{"formula": "Ru at the Σ5 symmetric tilt grain boundary with [001] tilt axis and (210) GB plane in bcc W", "case": "W-site substitution at the site of greatest compression, GB area per solute 0.90 nm²", "xc": "r2SCAN", "remark": "this method missed its lab check", "solute binding energy relative to a substitutional site in bulk W, negative if bound [eV]": -1.05}
{"formula": "sulfur at the coincidence-lattice interface between the (001) faces of W and TiN", "case": "solute on the most open W site, one per 0.80 nm², 8:9 cell match, 45° rotation, TiN strain -0.2% and -0.2%", "xc": "r2SCAN", "remark": "not checked against measurements; an idealized interface, with no sites tried inside the TiN", "solute binding energy relative to a substitutional site in bulk W, negative if bound [eV]": -1.47}